First-principles data

When B2AsN (space group P-4m2) is calculated with GFN1-xTB (tight binding), the formation energy referenced to the F-43m phases of BN and BAs is 631.8 meV per atom.